DFT results

an In vacancy near the interface of pseudomorphic In0.5Ga0.5As on InP(001), 6.7 Å into the InP from interface 1, at a site bonded to 4 P / r2SCAN meta-GGA (remark: one site in one model; one charge is only metastable; the defect moves or rebonds away from this site; the same calculation in HSE06 missed its lab check) / E(+3/+1) − EV, with EV of In0.5Ga0.5As -0.38 eV / E(+1/0) − EV, with EV of In0.5Ga0.5As 0.57 eV / E(+1/-3) − EV, with EV of In0.5Ga0.5As 0.36 eV
an As dangling bond (backed by two Ga and one In) with added OH near the interface of Al2O3 on In0.5Ga0.5As(110), 0.6 Å into the In0.5Ga0.5As from interface 1, the upper (110) face of In0.5Ga0.5As against Al2O3 / HSE06 hybrid DFT (remark: one site in one model; one charge is only metastable; a lower structure may be missing; the passivant also bonds to other atoms; the passivant doesn't stay bonded at the defect; the defect moves or rebonds away from this site; a nearby site is lower; a lower state of another sort isn't counted; its depth differs with its charge; this method missed its lab check) / E(0/-1) − EV, with EV of In0.5Ga0.5As -0.21 eV